First-principles data

PdSi on Si(111) / r²SCAN with HSE06 band edges (remark: this method failed its lab check) / Schottky barrier Φ$_{n}$: 0.60 eV / Schottky barrier Φ$_{p}$: 0.52 eV
AlSi3 on amorphous ZrO2 / r2SCAN meta-GGA (remark: a learned potential made the glass) / Φ$_{m}$ of the separated electrode: 4.313 eV / W$_{sep}$ (unrelaxed): 2.425 J/m2
Ni$_{3}$Sn$_{4}$ on top of 6H-SiC (0001) / r²SCAN with HSE06 band edges (remark: this method failed its lab check) / Schottky barrier Φ$_{n}$: 1.09 eV / Schottky barrier Φ$_{p}$: 1.82 eV
Ta (110) on Sr-terminated orthorhombic perovskite-type SrHfO$_{3}$ (101) / r²SCAN+rVV10 with HSE06 band edges / Schottky barrier Φ$_{n}$: 1.24 eV
Ga$_{0.6}$Zr$_{0.4}$O$_{1.7}$/4H-SiC stack / r2SCAN meta-GGA (remark: a learned potential made the glass) / insulator density: 5.076 g cm⁻³ / optical dielectric constant of the insulator: 3.842
Si$_{3}$Ge (210) [P$\bar{4}$m2] [diamond structure (310)]/TiO$_{2}$ (100) [P4$_{2}$/mnm] / r²SCAN+rVV10 with HSE06 band edges / valence band offset E$_{v}$(Si$_{3}$Ge) − E$_{v}$(TiO$_{2}$): 2.70 eV / conduction band offset E$_{c}$(Si$_{3}$Ge) − E$_{c}$(TiO$_{2}$): 0.15 eV
HoRh (111) [Pm$\bar{3}$m]/B$_{6}$O (0001) [R$\bar{3}$m] Schottky contact / r²SCAN+rVV10 with HSE06 band edges (remark: this method failed a lab check: a barrier's change between two metals on one substrate; 4f levels left out) / Schottky barrier Φ$_{n}$: 0.32 eV / Schottky barrier Φ$_{p}$: 2.49 eV
tetragonal Cu2ZnGeS4(110) on a tetragonal HgCdTe2(112) [zincblende (110)] substrate / r²SCAN+rVV10 / separation work: 0.37 J/m2 / smallest cross-interface atomic separation: 2.52 angstrom / interface dipole barrier: 0.69 eV
Ti$_{5}$Te$_{4}$ (110) [I4/m] on top of VN (100) [Fm$\bar{3}$m] / r²SCAN+rVV10 / separation work: 1.15 J/m2 / smallest cross-interface atomic separation: 2.02 angstrom / Φ(Ti$_{5}$Te$_{4}$) − Φ(VN): -0.05 eV
double-layer Sb$_{2}$AsS$_{2}$ / r²SCAN+rVV10 (remark: this method failed a lab check: normal stiffness) / k$_{n}$: 101.8 GPa/nm
CdTe (110) [F$\bar{4}$3m] on top of Cu$_{2}$GeS$_{3}$ (010) [Cc] / r²SCAN+rVV10 / separation work: 0.33 J/m2 / smallest cross-interface atomic separation: 2.59 angstrom / interface dipole barrier: -0.35 eV
ZrCr$_{2}$ on top of CdTe (001) / r2SCAN meta-GGA / interfacial energy σ: 0.38 J/m2